Simulation summary

SnGeTeS in R3m, no. 160 by HSE06 => calculated least direct gap 0.66 eV
YRuWO6 in Pna21, no. 33, double counting: following, bands: r2scan, kelvin: 600, wavelength: 633 by r2SCAN+DMFT at 600 K with no U on the anions (remark: as a metal, which may be false) => gap of the paramagnet in DMFT's optics 0.0 eV, reflectance at 633 nm by DMFT 23 %, absorption coefficient at 633 nm by DMFT 6.2 per μm, weight of the conductivity under 0.5 eV by DMFT, as a share of the bands' 20 %, solar absorptance of a metal's flat surface by DMFT 79 %, daylight transmittance of a metal's 10 nm film by DMFT 69 %
Zn3Te2S in Cmc21 by r2SCANh => calculated least direct gap 2.64 eV, calculated band gap with spin-orbit coupling 2.45 eV, density 5.30 g/cm³, energy above competing phases 33 meV/atom
CuAg2Ge2Si3P6 in I-42m by r2SCAN => energy of formation -0.14 eV per atom
ErMnCo in Imma by r2SCAN => bulk modulus 93 GPa
Sb3AsO6 in P21 by r2SCAN+rVV10 => density 5.33 g/cm³, energy above competing phases 18 meV/atom, cohesive energy 4.26 eV/atom
Sr4CdSi7 in C2, no. 5 by r2SCAN => bulk modulus 55 GPa
TlSrAl3O6 in P-43m by r2SCAN => volume 19.2 Å³ per atom